Computed values

Y2MnCoO6 (P-6m2) by DFT-r2SCAN (remark: not the ground state) -> magnetic moment per atom 0.78 μB/atom
BaB6 (barium boride) (Pm-3m), -3.6% biaxial strain in the (110) plane by PBE+D3(BJ) -> energy difference ΔE with respect to the unstrained lattice 35.01 meV atom⁻¹, mean in-plane normal stress in the tension-positive convention -15.17 GPa
YAl2N3 (P3m1) by MS2 -> cell volume per atom 12.7 Å³ per atom
Ni4GeSi3 (R3) by revTPSS -> cell volume per atom 11.5 Å³ per atom
fcc elemental iron (Fm-3m) by DFT-r2SCAN (remark: not the ground state) -> magnetic moment per atom 2.81 μB/atom; vs lab value: Fe (fcc, Fm-3m): saturation moment per atom 2.5 μB (film, metastable fcc, epitaxial, high-spin, lattice constant 3.65 A)
CdHgZnSe3 (Imm2) by revPBE -> cell volume per atom 29.2 Å³ per atom
α-titanium nitride bromide, -0.75% biaxial strain in the (001) plane by DFT (LDA) -> computed energy gap 0.49 eV
CoPdNi2 (R3m) by PET-OMat-S (machine-learned potential) -> second-order elastic constant C44 71.58 GPa, ν_VRH 0.302, vL (polycrystal) 5.516 km s⁻¹, transverse elastic wave velocity in the polycrystal 2.939 km s⁻¹, θD^el 425.6 K